DFT results

At the r2SCAN+rVV10 level, the reaction O-Fe(C5H5)* + NH3 → O-Fe(NH2)* + CpH (co-reactant's ligand exchange; following O-H* + FeCp2 → O-Fe(C5H5)* + CpH; the grafted Fe is bonded to one O and one OH of the surface) on hydroxylated (101) surface of α-cristobalite SiO$_2$, 4.9 OH nm⁻², all single silanols (1.63 nm² supercell) (remark: not checked against measurements) shows an E$_{ads}$ before reaction (negative = bound) of -0.95 eV, an energy change on going from the separated reactants to the separated products of 0.74 eV, an energy of the separated products relative to the separated reactants, at the best site found of 0.68 eV, an energy of reaction from isolated reactants to adsorbed products, before any product desorbs of -0.42 eV and a ΔE$_{des}$ of the gaseous product of 1.16 eV.
According to HSE06-D3(BJ)//r2SCAN+rVV10, the etch step COF2(g) → COF (on 1 Si) + F (on 1 Si) (COF2 breaking its C-F bond) on bare Si(111)-(2×2) with adatoms and rest atoms (1.54 nm² supercell) (remark: not checked against measurements) has an E$_{ads}$ before reaction (negative = bound) of -0.26 eV and a ΔE from the separated reactants to the product of -3.33 eV.